First-principles data

In2GaZnAu4Eu2 (C222) | HISS | computed band gap: 0.00 eV
MnK2I5Br (I4mm) | r²SCAN | density: 4.118 g/cm3 | mean nearest-neighbour distance: 2.924 Å | cell length a: 7.911 Å | c-axis length: 10.92 Å | average distance from the K site to its 12 nearest neighbors: 3.926 Å